DFT results

| compound | case | theory | remark | 0 K bond dissociation energy [eV] |
|---|---|---|---|---|
| reaction C₂F₅I(g) → C₂F₅(g) + I(g) | parent molecule: pentafluoroiodoethane | B2GP-PLYP-D3(BJ)//ωB97X-D3(BJ) | not checked against measurements | 2.14 |
| reaction CH₂FCHF(g) → CH₂FCF(g) + H(g) | parent molecule: 1,2-difluoroethyl radical | CCSD(T)//ωB97X-D3(BJ) | not checked against measurements | 3.79 |
| reaction BH₂(OH)(g) → BH(OH)(g) + H(g) | - | CCSD(T)//ωB97X-D3(BJ) | not checked against measurements | 4.42 |
| the gas-phase dissociation GeF2Br → GeF2 + Br | - | CCSD(T)//ωB97X-D3(BJ) | not checked against measurements | 1.01 |
| gas-phase dissociation IrCp(C2H4)(CO) → IrCp(C2H4) + CO | - | ωB97M-V//ωB97X-D3(BJ) | not checked against measurements; far from the other functionals | 2.50 |
| gas-phase dissociation PMe2(NEt2) → PMe(NEt2) + CH3 | - | PBE0-D3(BJ)//ωB97X-D3(BJ) | not checked against measurements | 2.84 |
| reaction Ir(O)H₂(g) → Ir(O)H(g) + H(g) | - | r2SCAN-D4//ωB97X-D3(BJ) | not checked against measurements | 2.93 |
| gas-phase dissociation GeCl4(py) → GeCl4 + pyridine | py: pyridine | r2SCAN-D4//ωB97X-D3(BJ) | not checked against measurements | 0.18 |
| reaction OsCl₄(g) → OsCl₃(g) + Cl(g) | - | ωB97M-V//ωB97X-D3(BJ) | not checked against measurements; a ground state's spin is unsure | 2.69 |
| the gas-phase dissociation NSi2H6 → SiH3NSiH2 + H | parent molecule: disilylaminyl radical | PBE0-D3(BJ)//ωB97X-D3(BJ) | not checked against measurements | 1.78 |
| the gas-phase dissociation GeMeF3 → GeF3 + CH3 | - | CCSD(T)//ωB97X-D3(BJ) | not checked against measurements | 3.77 |
| gas-phase dissociation 1-C6H12 → CH2CHCH2CH2 + C2H5 | parent molecule: 1-hexene | PBE0-D3(BJ)//ωB97X-D3(BJ) | not checked against measurements | 3.58 |
| gas-phase dissociation YH(vinyl)2 → YH(vinyl) + C2H3 | - | B2GP-PLYP-D3(BJ)//ωB97X-D3(BJ) | not checked against measurements | 3.56 |
| reaction FeI₂(CO)(g) → FeI₂(g) + CO(g) | - | PBE0-D3(BJ)//ωB97X-D3(BJ) | not checked against measurements | 0.65 |
| the gas-phase dissociation TaF5 → TaF4 + F | - | ωB97M-V//ωB97X-D3(BJ) | not checked against measurements | 5.97 |
| reaction WH₂Cl₃(g) → WH₂Cl₂(g) + Cl(g) | - | PBE0-D3(BJ)//ωB97X-D3(BJ) | not checked against measurements; a structure keeps a stray imaginary mode | 3.60 |
| reaction CHF₂Cl(g) → CHFCl(g) + F(g) | - | ωB97M-V//ωB97X-D3(BJ) | not checked against measurements | 5.07 |
| reaction MnCl(CO)₄(g) → Mn(CO)₄(g) + Cl(g) | - | PBE0-D3(BJ)//ωB97X-D3(BJ) | not checked against measurements; a ground state's spin is unsure | 3.70 |
| In + S dissociation channel of the isolated InS molecule | - | CCSD(T)//ωB97X-D3(BJ) | not checked against measurements | 2.99 |
| the gas-phase dissociation WOF → WO + F | - | r2SCAN-D4//ωB97X-D3(BJ) | not checked against measurements; a ground state's spin is unsure | 6.32 |
| reaction ZrOCl₂(g) → ZrOCl(g) + Cl(g) | - | r2SCAN-D4//ωB97X-D3(BJ) | not checked against measurements | 5.02 |
| the gas-phase dissociation SnMe3(CH2tBu) → SnMe2(CH2tBu) + CH3 | - | ωB97M-V//ωB97X-D3(BJ) | not checked against measurements | 2.98 |
| gas-phase dissociation GeH(NMe2)2 → GeH(NMe2) + NMe2 | - | B2GP-PLYP-D3(BJ)//ωB97X-D3(BJ) | not checked against measurements | 1.30 |
| the gas-phase dissociation SnMe2F → SnMe2 + F | - | r2SCAN-D4//ωB97X-D3(BJ) | not checked against measurements | 4.22 |
| gas-phase dissociation Hf(MeCp)Me(OMe) → Hf(MeCp)(OMe) + CH3 | - | r2SCAN-D4//ωB97X-D3(BJ) | not checked against measurements | 3.08 |
| reaction GeCl(OH)₃(g) → GeCl(OH)₂(g) + OH(g) | - | B2GP-PLYP-D3(BJ)//ωB97X-D3(BJ) | not checked against measurements | 4.35 |
| gas-phase dissociation SeMe(CF3) → SeMe + CF3 | - | CCSD(T)//ωB97X-D3(BJ) | not checked against measurements | 2.77 |
| the gas-phase dissociation InMe(nBu) → InMe + nBu | - | r2SCAN-D4//ωB97X-D3(BJ) | not checked against measurements | 0.89 |
| gas-phase dissociation MoCp2Me2 → MoCp2Me + CH3 | - | r2SCAN-D4//ωB97X-D3(BJ) | not checked against measurements | 1.69 |
| gas-phase dissociation HfCp2Br → HfCp2 + Br | - | B2GP-PLYP-D3(BJ)//ωB97X-D3(BJ) | not checked against measurements; a ground state's spin is unsure | 4.91 |
| gas-phase dissociation SiPhCl3 → SiCl3 + Ph | - | PBE0-D3(BJ)//ωB97X-D3(BJ) | not checked against measurements | 4.21 |
| the gas-phase dissociation Htfac → CF3C(OH)CHC(O)CH2 + H | parent molecule: trifluoroacetylacetone (enol) | ωB97M-V//ωB97X-D3(BJ) | not checked against measurements | 4.08 |